| Crystal | System | Theory | Remark | Infrared intensity (per cell, field normal to the surface) [km/mol] |
|---|---|---|---|---|
| α-cristobalite SiO2(101) with 4.9 single silanols per nm² | band of the bend of OH bonded to Si (mixed with the Si-O stretch of OH bonded to Si; motion of the slab's own bonds; 2 modes per cell) at the reacting site before the step O-HfBr3* + H → O-HfBr2* + HBr (earlier: HfBr4 binds at O-H and loses Br as HBr), 1.6 nm² cell | rev-vdW-DF2 | not checked against measurements; less sure, as it couples to atoms that were held | 76 |